First-principles data

Crystal & Space group & System & Method & Remark & Result \\
\hline
the reaction Al(C2H5)F* → AlF* + C2H5* on Al-terminated RuAl(100) & - & - & rev-vdW-DF2 & this method puts whole depositions too far uphill & ΔE of reaction with adsorbates at infinite separation 0.34 eV \\
gas-phase reaction HfF$_{3}$(NH$_{3}$)⁻ → HfF$_{3}$⁻ + NH$_{3}$ & - & - & ωB97M-V//ωB97X-D3(BJ) & not checked against measurements & energy of dissociation at 0 K 0.34 eV \\
polar o-phase (Pca21) HfO$_{2}$ (110) film with 8 layers of metal ions and vacuum on both sides & - & polarization axis c, lattice free to relax in plane, areas based on the as-cleaved geometry, adsorbate-free & one-shot HSE06 on r2SCAN+rVV10 orbitals and geometries & not checked against measurements; the k-mesh can miss a band edge & IP (average of both sides) 6.72 eV; EA (average of both surfaces) 1.38 eV; calculated bandgap (counting any surface states) 5.34 eV \\
β-trisilicon tetranitride & - & Si antisite on the N site (Si$_\text{N}$), nitrogen site having 3 silicon neighbours, mean distance 1.73 Å, excess of spin-up over spin-down worth 0 μB at charge +1 and 1 μB at charge 0 & r²SCAN & one charge is never the lowest (negative U); such energies were too low in their lab check & classical (Franck-Condon) emission energy for radiative electron capture at charge +1 0.69 eV; vertical absorption energy for exciting an electron from the defect at charge 0 to the conduction band 3.30 eV; vertical emission energy for radiative capture of a hole by the defect in charge state 0 1.69 eV; vertical photoionisation energy for hole release from charge state +1 4.30 eV \\
α-cristobalite SiO2(101) with 4.9 Si-H per nm² & - & etch step (*O)3SiH + HF(g) + HF(g) → (*O)3SiF + HF(g) + H2(g) (HF replacing H, with a second HF as the proton's relay), cell area 1.63 nm² & r2SCAN+rVV10 & - & highest occupied level of the slab relative to the vacuum level before reaction -8.13 eV; E$_{LUMO}$ − E$_{vac}$ of the slab before reaction -0.74 eV; out-of-plane dipole change per cell at the transition state (relative to the surface before reaction, positive outwards) -0.03 e Å \\
amorphous InGaZnO4 (cooled at 3 K/ps) & - & O atom (bonded to 1 Ga and 2 Zn; to 1 Ga and 3 Zn without the defect; 3.91 Å from the defect) at interstitial H (charge -1; as a hydroxyl; nearest metals Ga at 2.4 Å, Zn at 2.6 Å, Ga at 2.6 Å, In at 2.7 Å and In at 2.9 Å) & LAK on r2SCAN geometries & such values missed their lab check; a learned potential made the glass; metals trap two of the electrons, and in HSE06 such forms are almost never as stable as charge +1; includes a lasting rearrangement of the glass & ¹⁷O quadrupole coupling constant (C_Q) 3.61 MHz \\
Al$_{2}$O$_{3}$ glass & - & reaction Al-O + H2S → Al-SH + H-O of one molecule with one Al-O bond, scission of a representative 1.75 Å bond, with 4 O around the attacked aluminum and 3 Al around the leaving oxygen, whose other bonds lie 123° and 132° from it & r2SCAN+rVV10 & not checked against measurements; a learned potential made the glass; other bonds change too; the search is unsure in glasses with a metal & pre-reaction complex (PRC) formation energy from the free gas molecule and the empty glass host 2.30 eV \\
zinc blende gallium(III) arsenide & - & missing As atom (v$_\text{As}$), charge +2, spin 1/2, about C3v symmetry, nucleus: As with 4 Ga at 2.41 to 2.48 Å, 2.41 Å from the atom with the most spin, mean of 3 alike & HSE06 & this charge is never the stable one; the isotropic part lacks core polarization; in a test radical the isotropic part was over 25% off the all-electron value & ⁷⁵As isotropic hyperfine coupling constant a$_{iso}$ 1.07 MHz; b(⁷⁵As) (anisotropic hf term, A∥ = a + 2b) 5.49 MHz \\
reaction of the silicon oxynitride model cluster Si(NHSiH$_{3}$)(OSiH$_{3}$)(OH)-NHSiH$_{3}$ with H$_{3}$PO$_{4}$ in water to break the Si–N bond & - & 3 additional explicit H₂O, etchant at 1 mol L⁻¹, associative reaction path & ωB97M-V/SMD//B3LYP-D4 & this method missed its lab check; ωB97M-V's Si-N barriers are far below those from measured etch rates & free energy of activation ΔG$_{act}$ (25 °C, max. rise from reactants or any prior minimum) 45.0 kJ mol⁻¹; log10 of the per-bond transition state theory rate in s⁻¹ at 25 °C in 1 M etchant 4.9; common logarithm of the per-bond second-order rate constant k$_{2}$ in L mol⁻¹ s⁻¹ (Eyring theory, 25 °C, infinite dilution) 4.9 \\
first intermediate in the aqueous cleavage of the Si-Si bond of Si(OH)-Si across the dimer of a nine-atom cage cut from Si(100) and capped with H (a cluster model of silicon) by HF & - & 3 further explicit waters, etchant at 1 mol/L, associative path; at this point: adduct & ωB97M-V/SMD//B3LYP-D4 & - & bond order (Wiberg) of the Si–Si linkage to the departing fragment 0.89; intrinsic atomic orbital (IAO) charge on the Si center 0.78 e; IAO charge q(Si) of the leaving atom -0.03 e; Wiberg bond index (WBI) for the new Si-F bond 0.32 \\
clean W(110) & - & reaction Hf(NMe2)4 → Hf(NMe2)3* + NMe2* (Hf(NMe2)4 = tetrakis(dimethylamido)hafnium) at a full inhibitor layer of C6H6 (bound by C6H6 → C6H5* + ½ H2; 2.7 per nm²), surface cell area 1.48 nm², p = 10 Pa & transition-state theory on r2SCAN+rVV10 & not checked against measurements; from a constrained structure, not a true saddle; the final products' energy is unknown; the inhibitors move aside, over an unknown barrier; with estimated vibrations & log10 of the site-normalized net reaction rate in s⁻¹ at 150 °C, with competing channels neglected -31.6; log10 of the site-normalized net reaction rate in s⁻¹ at 250 °C, with competing channels neglected -26.9; log10 of the site-normalized net reaction rate in s⁻¹ at 350 °C, with competing channels neglected -23.7 \\
Σ21 (111) twist grain boundary in fcc Al & - & - & r²SCAN & not checked against measurements & ideal work of separation referenced to relaxed pristine surfaces 1.58 J m-2; energy per unit area to cleave the defect-free crystal along the boundary planes 1.91 J m-2 \\
amorphous oxide of Ga and Zn in the atomic ratio 1:1 & - & Zn atom (bonded to 4 O; 3.96 Å from the defect) at interstitial H (charge -1; as a hydroxyl; nearest metals Zn at 2.3 Å, Ga at 2.3 Å, Ga at 2.5 Å, Ga at 3.2 Å and Zn at 3.3 Å) & HSE06 on r2SCAN geometries & such values missed their lab check; a learned potential made the glass; it may ionize in a larger cell; metals trap two of the electrons, and in HSE06 such forms are almost never as stable as charge +1; includes a lasting rearrangement of the glass & zinc-67 quadrupolar coupling C_Q 34.5 MHz \\
Si$_{2}$N$_{2}$O glass & - & one H2 molecule, guest in the most stable position of one cell, its centre 2.46 Å from the nearest atom of the empty glass, nearest guest–host pair H–O at 2.21 Å & rev-vdW-DF2 on r2SCAN+rVV10 geometries & not checked against measurements; a learned potential made the glass & dissolution energy (referenced to the free gas, negative if favorable) 0.08 eV \\
freestanding (101)-oriented rutile GeO$_{2}$ (P42/mnm) film 6 cation layers thick & - & +2% in-plane biaxial strain, unpassivated & r2SCAN+rVV10 & this method missed its lab check & (d_1,2 − d$_{bulk}$)/d$_{bulk}$ for cation planes numbered from the surface (mean over both sides of the slab) -0.5 %; (d_2,3 − d$_{bulk}$)/d$_{bulk}$ for cation planes numbered from the surface (mean over both sides of the slab) 0.1 %; (d_3,4 − d$_{bulk}$)/d$_{bulk}$ for cation planes numbered from the surface (mean over both sides of the slab) 0.5 % \\
gas-phase dissociative electron attachment e⁻ + HfF(NMe2)2 → Hf(NMe2)2⁻ + F & - & - & r2SCAN-D4//ωB97X-D3(BJ) & not checked against measurements & reaction threshold energy from thermochemistry at 0 K 6.88 eV \\
amorphous oxide of In and Zn in the atomic ratio 1:3 & - & O atom (bonded to 4 Zn; 3.68 Å from the defect) at interstitial H (charge -1; as a hydroxyl; nearest metals Zn at 2.4 Å, Zn at 2.5 Å, Zn at 2.6 Å, Zn at 2.6 Å and Zn at 2.7 Å) & r²SCAN & not checked against measurements; a learned potential made the glass; it may ionize in a larger cell; metals trap two of the electrons, and in HSE06 such forms are almost never as stable as charge +1; without the cell's charged background, about 0.2 eV higher per unit of positive charge; with the core hole its sign may differ & initial-state ΔBE(O 1s) vs. the O mean in the defect-free film -0.24 eV; initial-state O 1s core-level binding energy shift relative to the same atom in the defect-free structure -0.02 eV \\
SiCl$_{2}$ adsorbed on Cl-terminated Si(100)-(2×1) with one Cl per dimer atom & - & molecular adsorbate, areal density 0.85 nm⁻² & RPBE-D3//r2SCAN+rVV10 & not checked against measurements; at best metastable, as a reacted form is lower in r2SCAN+rVV10 & adsorbate binding energy E$_{b}$ (more negative = stronger binding) -0.25 eV \\
amorphous In-Ga-Zn oxide (In:Ga:Zn = 2:1:2) & - & O atom (neighbours Ga at 1.88 Å (which has 4 O), Zn at 2.07 Å (4 O), In at 2.25 Å (6 O), In at 2.37 Å (5 O); 2.31 Å from the defect) at an O vacancy (charge +2; the missing O was bonded to 2 In and 1 Zn; nearest metals In at 2.1 Å, In at 2.4 Å, Zn at 2.7 Å, Ga at 3.1 Å and Zn at 3.4 Å) & r2SCAN ΔSCF & not checked against measurements; a learned potential made the glass; without the cell's charged background, about 0.2 eV higher per unit of positive charge & O 1s BE shift vs. mean O BE of the defect-free film 0.55 eV \\
a 6-atom Ru cluster on bare θ-TaN(0001), ending in Ta & - & unreacted with the surface & PBEsol & the same calculation in r2SCAN+rVV10 missed its lab check & energy of the heaped or upright form less the flat-lying form 3.54 eV \\
elementary step HCl* → Cl* + H* on the Si-terminated (111) surface of C54-TiSi$_{2}$ & - & - & harmonic transition-state theory on r2SCAN+rVV10//rev-vdW-DF2 & the same calculation in rev-vdW-DF2 missed its lab check on barriers & log10(k$_{f}$/s⁻¹) at 200 °C 11.3; log10(k$_{f}$/s⁻¹) at 300 °C 11.3; log10(k$_{f}$/s⁻¹) at 400 °C 11.3; common logarithm of the rate constant of the back reaction in s⁻¹ per site, at 300 °C and unit coverages 2.8; log10 of the probability of reaction per surface impingement from the gas at 300 °C -0.9 \\
the gas-phase reaction AlH3(NEtMe2) → AlH(NEtMe2) + H2 & - & - & PBE0-D3(BJ) & not checked against measurements & ΔH(298 K) of reaction 183.6 kJ mol⁻¹; entropy of reaction at 298 K and 1 bar 125 J/(mol K) \\
Rh$_{5}$B$_{4}$ & P6$_{3}$/mmc & structure optimized with r2SCAN & HSE06 & - & G/A (ballistic) across (0001) 0.474 ×10¹⁵ S/m²; G/A (ballistic) across (10$\bar{1}$0) 0.452 ×10¹⁵ S/m²; G/A (ballistic) across (11$\bar{2}$0) 0.460 ×10¹⁵ S/m²; G/A (ballistic) across (10$\bar{1}$1) 0.454 ×10¹⁵ S/m² \\
amorphous oxide of In and Ga in the atomic ratio 2:1 & - & O atom (bonded to 2 In and 2 Ga; 3.81 Å from the defect) at interstitial H (charge -1; as a hydroxyl; nearest metals Ga at 2.4 Å, In at 2.5 Å, Ga at 2.6 Å, In at 2.6 Å and In at 2.7 Å) & LAK on r2SCAN geometries & such values missed their lab check; a learned potential made the glass; metals trap two of the electrons, and in HSE06 such forms are almost never as stable as charge +1; the sign means little, as η is near 1 & ¹⁷O quadrupole coupling constant (C_Q) 3.01 MHz \\